r²SCAN+D3(BJ) run on P2Se (C2/m, no. 12) finished: average volume per atom = 23.7 Å^3/atom
r2SCAN run on NbCo2Cu (Fm-3m, no. 225), +0.75% biaxial strain in the (001) plane finished: average volume per atom = 12.2 Å^3/atom